First-principles data

clean GaN(10-10) surface, ordered monolayer of the sulfonic acid C18H38O3S (R-SO3H → RSO3* + H*, R = octadecyl, H* on a surface anion), areal density 4.06 nm⁻², 2-molecule supercell
functional: r2SCAN+rVV10 on rev-vdW-DF2 geometries
remark: this kind of calculation missed its lab check; such changes were mostly too negative
change in work function on coating (the step in the vacuum level, with no band bending): -0.02 eV

bare TiN(100), ordered monolayer of the sulfonic acid C18H38O3S (R-SO3H → RSO3* + ½ H2, R = octadecyl), 3.2 molecules per nm², 2 per cell
functional: optB88-vdW on rev-vdW-DF2 geometries
remark: this kind of calculation missed its lab check; such changes were mostly too negative; noisy by about 0.05 eV
change in work function on coating: 0.56 eV

bare Pt(111), ordered monolayer of the phosphonic acid C12H24F3O3P (R-PO(OH)2 → RPO3H* + ½ H2, R = 12,12,12-trifluorododecyl), 3.75 molecules per nm², 1 per cell
functional: rev-vdW-DF2
remark: this kind of calculation missed its lab check; such changes were mostly too negative
change in work function on coating: -0.85 eV

bare Ir(111) surface, ordered monolayer of the thiol C12H10S (R-SH → RS* + ½ H2, R = biphenyl-4-yl), areal density 4.49 nm⁻², 2-molecule supercell
functional: optB88-vdW on rev-vdW-DF2 geometries
remark: this kind of calculation missed its lab check; such changes were mostly too negative; noisy by about 0.05 eV
change in work function on coating: -2.13 eV

bare Al(111) surface, ordered monolayer of the thiol C12H26S (R-SH → RS* + ½ H2, R = dodecyl), areal density 4.84 nm⁻², 1-molecule supercell
functional: optB88-vdW on rev-vdW-DF2 geometries
remark: this kind of calculation missed its lab check; such changes were mostly too negative; noisy by about 0.05 eV; a thicker slab binds a little more weakly
change in work function on coating: -0.79 eV

bare Cu(100), ordered monolayer of the carboxylic acid C7HF5O2 (R-COOH → RCOO* + ½ H2, R = pentafluorophenyl), 3.94 molecules per nm², 2 per cell
functional: BEEF-vdW on rev-vdW-DF2 geometries
remark: this kind of calculation missed its lab check; such changes were mostly too negative
change in work function on coating: 0.77 eV

clean rutile SnO2 (110) surface, ordered monolayer of the phosphonic acid C11H26NO3P (R-PO(OH)2 → RPO3H* + H*, R = 11-aminoundecyl, H* on a surface anion), areal density 4.66 nm⁻², 2-molecule supercell
functional: r2SCAN+rVV10 on rev-vdW-DF2 geometries
remark: this kind of calculation missed its lab check; sensitive to the slab's thickness; such changes were mostly too negative; not every molecule is bonded to the surface; a proton has passed between the heads, so the equation gives their average form
change in work function on coating (the step in the vacuum level, with no band bending): -1.75 eV

bare Ta(110) surface, ordered monolayer of the alcohol C8H18O (R-OH → RO* + ½ H2, R = octyl), areal density 4.35 nm⁻², 1-molecule supercell
functional: BEEF-vdW on rev-vdW-DF2 geometries
remark: this kind of calculation missed its lab check; such changes were mostly too negative
change in work function on coating: -2.25 eV